First-principles data

compound, space group, system, method, remark, result
As2Mg2Y, P-3m1, "(11-20) slab, film 10.7 angstroms in thickness", PBEsol, -, specific surface energy 0.93 J m⁻²
Br2I2Pt, C2/m, "Cr-on-Pt substitution (Cr_Pt), 1 out of 5", HSE06+D3(BJ), "doubtful: the moment doesn't fit the electron count, so bands are partly filled on this k-mesh", theoretical width of the largest electronic gap close to E_F 0.912 eV; theoretical HOMO-LUMO energy gap ΔE_HL 0.000 eV; net magnetic moment of the simulation cell (spin only) 2.75 μ_B; largest on-site spin moment 3.060 μ_B
GeS2, I-42d, "Ti-on-Ge substitution (Ti_Ge), 1 out of 10", PBEsol, -, energy of substitution -1.96 eV
NpFe2Si2, I4/mmm, "(100) surface, 3.9 Å film", PBEsol, doubtful: the result may have an error that comes from the set-up or the analysis, largest on-site spin moment 1.303 μ_B
Fe3P4Ru, C2, -, r2SCAN, -, theoretical band gap 0.00 eV
Cu2NiPd, R-3m, -, HISS, -, average DOS within approximately ±0.2 eV of the Fermi level 0.208 states/eV per atom; spin polarisation near the Fermi level 6.52 %; largest on-site spin moment 1.187 μ_B
BaBi2CaHg, Cmc21, "(010) slab, film 9.3 angstroms in thickness", MS-PBEl, doubtful: it includes the strain energy of another functional's geometry, specific surface energy 0.41 J m⁻²
Al3PAsSb, C2221, -, r2SCAN+D3(BJ), -, m_h* (harmonic average over directions) 0.331 m_e
Zr2TiCo6P6, Fmmm, -, r2SCAN, -, average DOS within approximately ±0.4 eV of the Fermi level 0.394 states/eV per atom; spin polarisation near the Fermi level -4.10 %; largest on-site spin moment 0.683 μ_B; mixing energy relative to ZrCo2P2 and TiCo2P2 in the I4/mmm structure 4.134 meV atom⁻¹
ordered NaBr0.2I0.8, I4/mmm, "(001) slab, film 15.8 angstroms in thickness", LDA, -, theoretical band gap 3.50 eV
C2InMgTi4, P-6m2, "Pb-on-Mg substitution (Pb_Mg), 1 out of 4", LAK, -, average DOS within approximately ±0.4 eV of the Fermi level 0.451 states/eV per atom
Mo2RuV3, Cmmm, -, SG4, -, average DOS within approximately ±0.4 eV of the Fermi level 0.631 states/eV per atom
MgPb2S3, Immm, "neutral missing Pb atom (V_Pb), supercell of 30 atoms", HSE06, -, theoretical width of the largest electronic gap close to E_F 1.345 eV; theoretical HOMO-LUMO energy gap ΔE_HL 0.000 eV
IrLa6Ni, P-1, -, HSE06, -, average DOS within approximately ±0.4 eV of the Fermi level 0.973 states/eV per atom
Al2LiSc2, P4/mbm, -, GAM, doubtful: it relaxed to a cell whose proportions differ from the given one's by over 8%, theoretical band gap 0.00 eV
As2Ni4Yb, P42/mnm, "(001) slab, film 5.5 angstroms in thickness", r2SCAN, doubtful, average DOS within approximately ±0.2 eV of the Fermi level 1.260 states/eV per atom